Within r²SCAN, a neutral Cs vacancy in CsKZnSn [Amm2, #38] (relative to the pure elements, supercell of 32 atoms) is found to have a formation energy E_f of 1.2 eV.